First-principles data

SCAN predicts that tetragonal Bi2Mg2RbK (P4mm) has a ΔE_mix vs. P4/nmm RbMgBi and P4/nmm KMgBi of 2.242 meV atom⁻¹.